r2SCAN+rVV10 run on a shorted capacitor of polar (Pca21) Hf0.5Zr0.5O2 (001) between RuAl(110) electrodes, 8 cation planes thick, ordered alloy, CsCl-type RuAl strained to fit the film, abrupt single-domain model, polarization counted from cubic fluorite, with 1/2 F added for each outermost cation at its top interface, polarized away from the top interface (remark: not checked against measurements; includes any change in the interface's reconstruction) finished: energy change from the stoichiometric interface (relative to F2 at 0 K, uncorrected) = -3.85 eV per F added
PBEsol with a finer k-mesh on r2SCAN+rVV10 geometries run on Pt(111)/wz-AlN(0001)/Pt(111) heterostructure under short-circuit conditions, 8 cation planes thick, fcc Pt strained to fit the film, single domain, with 1/3 F added for each outermost cation at its top interface, polarized toward the top interface (remark: not checked against measurements; an electrode reconstructed; an electrode reconstructed in the reference capacitor; includes any change in the interface's reconstruction) finished: energy change from the stoichiometric interface (relative to F2 at 0 K, uncorrected) = -1.76 eV per F added